First-principles data

| Compound | Symmetry | System | Functional | Remark | Result |
|---|---|---|---|---|---|
| bare α-Al$_{2}$O$_{3}$ (0001) substrate | - | surface O atom (bonded to 5 Al; 2.1 Å below the adsorbate-free surface's top heavy atom) beside reacted SiH2Cl2 (split into SiH2 (on O) and 2 × Cl (on Al)), coverage 0.73 per nm² | r2SCAN+rVV10 | other products may be lower | shortest O–Al bond 1.88 Å; length of the longest oxygen–aluminum bond 2.19 Å |
| amorphous InGaZnO$_{4}$ cooled from the melt at 3 K/ps | - | O atom (bonded to 2 In and 2 Zn; 3.09 Å from the defect) at an O vacancy (charge 0; the missing O was bonded to 2 In and 1 Ga; nearest metals Ga at 1.5 Å, In at 1.8 Å, In at 2.4 Å, Zn at 3.2 Å and Zn at 3.2 Å) | HSE06 on r2SCAN geometries | such values missed their lab check; a learned potential made the glass | ¹⁷O QCC (C_Q) 2.68 MHz |
| amorphous phase of In-Ga-Zn-O with 2:1:2 cation stoichiometry | - | In atom (bonded to 5 O and 1 H; to 6 O without the defect; 2.01 Å from the defect) at interstitial H (charge -1; as H on metal; nearest metals In at 1.9 Å, In at 2.0 Å, Zn at 3.1 Å, Zn at 3.2 Å and In at 3.3 Å) | LAK on r2SCAN geometries | such values missed their lab check, which had only other elements; a learned potential made the glass; the structure isn't a minimum in HSE06; usually not the lowest form at this charge | ¹¹⁵In nuclear quadrupole coupling constant (C_Q) 142 MHz |
| wurtzite GaN | P63mc | vacancy of Ga next to a vacancy of N, in its lowest form at each charge | HSE06 hybrid DFT | not checked against measurements | relaxation volume for q = -1, E$_{F}$ at the VBM -1.6 Å^3; relaxation volume ΔV$_{rel}$ of the -1 charge state, Fermi energy at the conduction band edge -7.7 Å^3; rate of change of the formation energy with equibiaxial tensile strain in (001), charge -1, Fermi level at the top of the valence band 44 meV/%; strain derivative of the defect formation energy for uniaxial stress along [100] (tensile strain positive), charge state -1, E$_{F}$ at the VBM, minimum over defect orientations -9 meV/%; formation energy change per unit tensile strain under [100] uniaxial stress, highest value over orientations, q = -1, E$_{F}$ at the valence band maximum 58 meV/% |
| the gas-phase dissociative ionization e⁻ + GeH3Me → GeH3⁺ + CH3 + 2 e⁻ | - | - | r2SCAN-D4//ωB97X-D3(BJ) | not checked against measurements | E$_{th}$ (thermochemical, 0 K) 11.22 eV |
| adsorbate-free Ru(0001) | - | Cl atom (bonded to Al) of intact adsorbed AlCl3, coverage 0.99 per nm² | r2SCAN+rVV10 | at best metastable, as a reacted form is lower | bond length d(Cl-Al) 2.11 Å; z − z(top heavy atom of the adsorbate-free surface) 3.9 Å |
| amorphous ternary oxide containing gallium and zinc in a mole ratio of 2 to 1 | - | O atom (bonded to 2 Ga and 1 Zn; 2.45 Å from the defect) at an O vacancy holding two H (charge 0; as two H on metals; the missing O was bonded to 3 Ga; nearest metals Ga at 1.6 Å, Ga at 2.2 Å, Ga at 3.1 Å, Zn at 3.2 Å and Ga at 3.3 Å) | HSE06 on r2SCAN geometries | such values missed their lab check; a learned potential made the glass | ¹⁷O QCC (C_Q) 5.04 MHz |
| BSG (Si$_{30}$B$_{8}$O$_{72}$, B:Si = 4:15) | - | reaction B-O + HF → B-F + H-O of one molecule with one B-O bond, at one 1.36 Å bond picked as typical, with the attacked B bonded to 3 O, and the leaving O to 1 B and 1 Si at an angle of 125° to the bond, at the transition state | r2SCAN+rVV10 | the glass is a bond-switching model; the attacked bond doesn't fully break | imaginary frequency (rest of the glass fixed) 907 cm-1; interatomic distance from the attacked B center to the leaving-group O 1.51 Å; B–F_mol distance at the attacked B 1.69 Å; F(molecule)–H(transferred) distance 1.18 Å; d(O_leaving–H_transferred) 1.21 Å |
| gas-phase dissociative ionization e⁻ + ZnEtPh → ZnEt + Ph⁺ + 2 e⁻ | - | - | ωB97M-V//ωB97X-D3(BJ) | not checked against measurements | E$_{th}$ (thermochemical, 0 K) 11.58 eV |
| β-Si3N4(0001) with 6.0 OH and 6.0 NH per nm² | - | reaction O-H* + MoF6 → O-MoF5* + HF, 1.50 nm² cell | rev-vdW-DF2//r2SCAN+rVV10 | r2SCAN+rVV10 missed its lab check on barriers; the slab has a lower form | E$_{TS}$ relative to the separated reactants 0.61 eV |
| gas-phase reaction Ru(OAc)2 → Ru(OAc) + OAc | - | - | ωB97M-V//PBE0-D3(BJ) | not checked against measurements | bond dissociation enthalpy at 298 K 451.8 kJ/mol; Gibbs energy change on reaction at 298 K and 1 bar 389 kJ/mol; Gibbs energy change on reaction at 500 K and 1 bar 346 kJ/mol; Gibbs energy change on reaction at 700 K and 1 bar 303 kJ/mol |
| Hf$_{0.5}$Zr$_{0.5}$O$_{2}$:Ga (6.25 cat%) in the monoclinic P21/c phase with compensating V_O on 1.56% of sites | - | clamped to the polar phase's (001) plane at 0% biaxial strain, in its own lowest orientation, one quasi-random Hf15Zr15Ga2O63 cell | DFT-LDA | not checked against measurements | energy relative to the polar orthorhombic Pca2_1 film -30.7 meV per formula unit |
| isolated neutral Ne–Cs atom pair | - | lowest electronic state found, head-on collision, by centre-of-mass energy | scalar-relativistic LDA | not checked against measurements; the basis may hold a barely bound electron too tightly | classical turning point at 3000 eV 0.3384 Å |
| Nb at the Σ3 (111)[1$\bar{1}$0] symmetric tilt grain boundary of bcc Mo | - | one solute atom per 0.69 nm² | DFT (PBEsol) | only its sign in r2SCAN was checked against measurements | free-surface minus interface segregation energy per solute atom (Rice-Wang, negative = embrittling), with the most stable site on either fracture surface -0.08 eV |
| gaseous GeMe(OH) | - | name: hydroxo(methyl)germanium | binary-encounter-Bethe (BEB) theory on Hartree-Fock orbitals with an ωB97M-V threshold | not checked against measurements | electron-impact total ionization cross section (TICS) at 70 eV 8.24 Å²; electron-impact total ionization cross section (TICS) at 100 eV 7.95 Å²; electron-impact total ionization cross section (TICS) at 200 eV 6.25 Å²; electron-impact total ionization cross section (TICS) at 500 eV 3.64 Å²; electron-impact total ionization cross section (TICS) at 1000 eV 2.20 Å² |
| the gas-phase dissociation CuCp(SMe2) → CuCp + Me2S | - | - | ωB97M-V//ωB97X-D3(BJ) | not checked against measurements | bond dissociation energy at 0 K 1.54 eV |